Computed values

At the PBE0@PBE level, GaAl$_{4}$P$_{3}$As$_{2}$ [Imm2] (+3% biaxial strain in (001), no Poisson relaxation) shows a theoretical direct gap E$_{g}$,dir of 2.860 eV.